Within rVV10, InB₂N₃ in R32 is found to have an electronic density of states near the Fermi level (within about 0.4 eV) of 0.290 states/eV per atom.